First-principles data

- cyclo[CH2CH2CH2CH2CH2] on the Mo/Si-terminated tetragonal MoSi2(110) surface: optB88-vdW//rev-vdW-DF2 (remark: the same calculation in rev-vdW-DF2 missed its lab check on binding energies) harmonic free energy of adsorption at 10 Pa and 200 °C 0.47 eV, harmonic free energy of adsorption at 10 Pa and 300 °C 0.71 eV, harmonic free energy of adsorption at 10 Pa and 400 °C 0.94 eV
- dehydroxylated α-quartz SiO2(0001) with siloxane bridges, etch step (*O)2SiF2 + HF(g) + NH3(g) → (*O)SiF3 + *OH + NH3(g) (HF breaking the Si-O back bond, with NH3 as the proton's relay; once the site has reacted with 2 HF), 1.44 nm² cell: HSE06-D3(BJ)//r2SCAN+rVV10 with a CCSD(T) cluster correction (remark: r2SCAN+rVV10 missed its lab check on barriers; a barrierless path may exist; a higher saddle may lie on the way; the saddle covers only a later part of the step) energy barrier measured from the path's initial state 0.34 eV, barrier height relative to the separated reactants -0.82 eV